{"compound": "Mg4Pd5Au", "space_group": "P4/mmm", "method": "PET-MAD-S 1.6 (machine-learned potential)", "energy of formation [eV per atom]": -0.63}